Calculations on an ultrathin sheet of Ga1 In1 S1 Se1 [R3m, rhombohedral] (3-layer slab) with PBE+D3(BJ) yield an energy of cleavage of 0.3 J/m^2.
Calculations on an ultrathin sheet of manganese diiodide [P-3m1, trigonal] (3-layer slab) with DFT-LDA (remark: not the ground state) yield an energy of cleavage of 0.1 J/m^2.
With PET-MAD-S 1.6+D3(BJ) (machine-learned potential), we obtain for an ultrathin sheet of indium(II) selenide [R3m, rhombohedral] (3-layer slab) an energy of cleavage of 0.3 J/m^2.
Calculations on an ultrathin sheet of boron monoarsenide [P3m1, trigonal] (1L) with rev-vdW-DF2 yield an energy of cleavage of 0.3 J/m^2.
Calculations on an ultrathin sheet of 3R-niobium(IV) selenide (1L) with PBE+D3(BJ) yield an energy of cleavage of 0.6 J/m^2.
With PBE+D3(BJ), we obtain for an ultrathin sheet of tolbachite (cupric chloride) (4-layer slab) an energy of cleavage of 0.2 J/m^2.
Calculations on an ultrathin sheet of S4 Sn1 Zr1 [P2/m, monoclinic] (2-layer slab) with PBE+D3(BJ) yield an energy of cleavage of 0.4 J/m^2.
Calculations on an ultrathin sheet of molybdenum(IV) selenide [P2₁/m, monoclinic] (2-layer slab) with MACE-MPA-0+D3(BJ) (machine-learned potential) yield an energy of cleavage of 0.5 J/m^2.
With PET-MAD-S 1.6+D3(BJ) (machine-learned potential), we obtain for an ultrathin sheet of antimony(III) sulfide [Pnma, orthorhombic] (2-layer slab) an energy of cleavage of 0.5 J/m^2.
With DFT-LDA, we obtain for an ultrathin sheet of S1 Se1 Sn1 [P3m1, trigonal] (1L) an energy of cleavage of 0.2 J/m^2.
With vdW-DF-cx, we obtain for an ultrathin sheet of CdCl2-type cobalt dichloride (4-layer slab) an energy of cleavage of 0.3 J/m^2.
Calculations on an ultrathin sheet of Cu1 O2 Sn1 [P4mm, tetragonal] (3-layer slab) with PBE+D3(BJ) yield an energy of cleavage of 0.4 J/m^2.
Calculations on a sheet of tetradymite-type Bi2SeTe2 [R-3m] (2 layers) with PBE+D3(BJ) yield an energy of cleavage of 0.4 J/m^2.
Calculations on an ultrathin sheet of stannous oxide [Pbcm, orthorhombic] (1L) with rev-vdW-DF2 yield an energy of cleavage of 0.3 J/m^2.
Calculations on a sheet of Mo2SeS3 [Cm] (2 layers) with MACE-MPA-0+D3(BJ) (machine-learned potential) yield an energy of cleavage of 0.6 J/m^2.